According to GLLB-SC, a 2D sheet of SnGeSe₂ (+3.2% in-plane uniaxial strain perpendicular to the shortest lattice vector) (remark: doubtful: the k-points may have missed a band edge, or a crossing of bands) has a calculated Eg of 1.4 eV.